First-principles data

formula, space group, functional, volume [Å³ per atom]
BiSbSeTe2, No. 11, SevenNet-0+D3(BJ) (machine-learned potential), 31